r2SCAN meta-GGA predicts that La$_{11}$Mg$_9$Ni$_4$ [Cmmm, no. 65] has a density of states at the Fermi level of 0.85 per eV per atom.